| Crystal | Space group | Case | Functional | Remark | Result |
|---|---|---|---|---|---|
| initially clean β-Si₃N₄(10-10) with 4.5 H/nm² adsorbed | - | removal of one surface atom as NH3(g), 1.32 nm² surface cell | HSE06//r²SCAN+rVV10 | not checked against measurements; a rebuilt layer, which a real surface needn't reach; an upper bound | removal energy at the easiest site found, with any ligands taken from the surface 5.18 eV |
| cubic Y2O3 | Ia-3 | Ca on Y's site next to Si on Y's site, in its lowest form at each charge | DFT-HSE06 | the supercell may bias an open shell's anisotropy; not checked against measurements | minimum dE_f/dε over defect orientations for biaxial tensile strain in the (001) plane, q = +1, EF at the VBM 43 meV/%; maximum dE_f/dε over defect orientations for biaxial tensile strain in the (001) plane, q = +1, EF at the VBM 110 meV/%; strain derivative of the defect formation energy for uniaxial stress along [110] (tensile strain positive), charge state +1, EF at the VBM, minimum over defect orientations 8 meV/%; formation energy change per unit tensile strain under [110] uniaxial stress, highest value over orientations, q = +1, EF at the valence band maximum 62 meV/% |
| amorphous In-Ga oxide (In:Ga = 1:5) | - | Ga atom (bonded to 6 O; to 5 O without the defect; 2.62 Å from the defect) at interstitial H (charge +1; as a hydroxyl; nearest metals Ga at 2.3 Å, Ga at 2.5 Å, Ga at 2.6 Å, Ga at 3.0 Å and Ga at 3.2 Å) | HSE06 on r²SCAN geometries | such values missed their lab check; a learned potential made the glass | ⁷¹Ga NMR quadrupolar coupling parameter C_Q 15.6 MHz |
| HF₂⁻-induced splitting of In(OH)₂(H₂O)-NHIn(OH)₂(H₂O) (InN model cluster) at its In–N bond under aqueous conditions | - | 3 additional explicit waters, etchant concentration 1 mol L⁻¹, via initial coordination of the entering ligand to the metal, not the lowest route located | LC-ωPBE-D3(BJ)/SMD//B3LYP-D4 | this method missed its lab check; the metal has fewer neighbors than in many solids, so may react far more easily than its film; the metal may hold too few waters; ωB97M-V's barriers on metals are below measured ones; forms with a further bridge, which can be much lower, were left out | ΔG‡ at 25 °C (maximum rise in G from the reactants or any prior minimum) 67.4 kJ/mol |
| clean wurtzite ZnO(10-10) | - | C atom (bonded to 2 H, O and C) of intact adsorbed EtOH, areal coverage of 0.75 per square nanometer | HSE06 ΔSCF on r²SCAN+rVV10 geometries | not checked against measurements | C 1s core-electron binding-energy shift referenced to the C with 2 H, O and C neighbours in gas-phase EtOH -0.27 eV |
| intermetallic Pd₂Al₃ | P-3m1 | substrate-free layer, 0.84 nm thick, parallel to the (11-20) plane, number of atomic layers N = 4 | PBEsol on rescaled r²SCAN geometries | not checked against measurements | excess energy with respect to bulk at 0 K 0.358 eV atom⁻¹; energy relative to bulk, normalised to the nominal surface area (T = 0 K) 1.53 J/m^2 |
| InAl₇N₈ (indium aluminum nitride) | Cm | Ba(In), ordered phase of the alloy | DD-RSH-CAM | - | r_min(Ba–N), charge state q = +3 2.43 angstrom; displacement of Ba from the lattice site in charge state +3 0.77 angstrom; r_min(Ba–N), charge state q = +1 2.34 angstrom; displacement of Ba from the lattice site in charge state +1 0.20 angstrom; r_min(Ba–N), charge state q = 0 2.33 angstrom; displacement of Ba from the lattice site in charge state 0 0.22 angstrom |
| amorphous In-Ga-Zn oxide (In:Ga:Zn = 2:3:1) | - | 12 non-hydroxyl O atoms (those within 4 Å of the defect) at interstitial H (charge +1; as a hydroxyl; nearest metals Ga at 2.3 Å, Ga at 2.6 Å, In at 2.6 Å, In at 3.0 Å and Ga at 3.0 Å) | DFT-r2SCAN | not checked against measurements; a learned potential made the glass; without the cell's charged background, about 0.2 eV higher per unit of positive charge | average O 1s XPS binding-energy shift (initial-state approximation, referenced to the same atoms without the defect) 0.12 eV |
| H elimination from adsorbed cyclo[CH₂CH₂CH₂CH₂CH₂] to cyclo[CH₂CH₂CH₂CH₂CH]* and H* on the D0₂₃-ZrAl₃(110) surface terminated by Al | - | - | rev-vdW-DF2 | this method missed its lab check | transition-state energy relative to the adsorbed reactant 1.28 eV; transition-state energy referenced to the vapour-phase reactant 0.88 eV |
| SiHCl₃* → SiCl₃* + H* over RuSi(110) in the CsCl structure type, Ru/Si-terminated, carrying 2.1 TMM/nm² | - | 0.97 nm² cell, tmm: trimethylenemethane | harmonic transition-state theory on rev-vdW-DF2 | this method missed its lab check on clean surfaces' barriers; a lower path may have been missed; any barrier to entering the layer is left out; may be too fast, as any rise to the separated fragments isn't counted | log10 of the reactive uptake coefficient at 300 °C, excluding site blocking by the layer -0.9 |
| antipolar orthorhombic (Pbca) Hf₀.₅Zr₀.₅O₂ doped with 6.25 cat.% Er, charge-compensated by oxygen vacancies on 1.56% of the O sites | - | Hf₁₅Zr₁₅Er₂O₆₃ SQS supercell, one configuration, matched to the polar phase's (111) plane at -2% biaxial strain, own lowest-energy orientation | HSE06 on r²SCAN+rVV10 geometries | not checked against measurements | energy difference from the polar Pca2_1 film, E − E_film(Pca2_1) -7.4 meV per formula unit |
| the reaction Ru(C2H5)Cp(CO)2* → Ru(CH3CH)Cp(CO)2* + H* on Ru(10-15) precovered with 8.9 CO per nm² | - | 1.69 nm² cell | harmonic transition-state theory on rev-vdW-DF2 | this method missed its lab check on clean surfaces' barriers; may be too fast, as any rise to the separated fragments isn't counted | 200 °C forward rate constant, log10(k/s⁻¹) 13.0; 300 °C forward rate constant, log10(k/s⁻¹) 13.0; 400 °C forward rate constant, log10(k/s⁻¹) 12.9 |
| wurtzite GaN with Be on 4.17% of the cation sites and Zr on 4.17% of the cation sites | - | stress-free, one quasi-random Ga44Be2Zr2N48 cell | DFT-HSE06 | not checked against measurements | longitudinal bulk acoustic wave velocity along the c axis, open circuit 7.99 km s⁻¹ |
| bare Pt(111) surface | - | ordered monolayer of the carboxylic acid C13H10O2 (R-COOH → RCOO* + ½ H2, R = biphenyl-4-yl), packing density 3.75 molecules/nm², 1 per supercell | optB88-vdW on rev-vdW-DF2 geometries | not checked against measurements; noisy by about 0.05 eV | substrate work function before coating 6.00 eV |
| gaseous TaO(OH) | - | name: hydroxooxotantalum | B2GP-PLYP-D3(BJ)//ωB97X-D3(BJ) | not checked against measurements; lacks much of the ion's spin-orbit lowering | adiabatic electron affinity (AEA) 1.20 eV |
| rock-salt MgO | - | Au(Mg), total magnetic moment 2 μB for q = +1 and 1 μB for q = 0 | HISS | the spin is unsure; such values missed their lab check | Franck–Condon relaxation energy in charge state +1 after a vertical transition from charge state 0 1.37 eV; Huang-Rhys parameter for charge state +1, from the relaxed geometry of charge state 0 21; accepting-mode phonon energy ħΩ for charge state +1, along the +1/0 configuration coordinate 58 meV; Franck–Condon relaxation energy in charge state 0 after a vertical transition from charge state +1 1.48 eV; Huang-Rhys parameter for charge state 0, from the relaxed geometry of charge state +1 23; accepting-mode phonon energy ħΩ for charge state 0, along the +1/0 configuration coordinate 59 meV |